Calculated properties

When F diffusion in Rh toward the stepped (211) surface (F coverage 5.6 nm⁻² (4 per cell), least strongly bound atom, lowest-energy site at depth 2.15–4.3 Å → lowest-energy subsurface site at depth ≤ 2.15 Å, others stay on the surface) is calculated with rev-vdW-DF2 (remark: not checked against measurements; the saddle leads to a state with a displaced host atom; not the effective barrier, as the route passes a lower minimum that would trap the atom), the energy of the saddle point relative to the starting site (without zero-point energy) is 0.29 eV.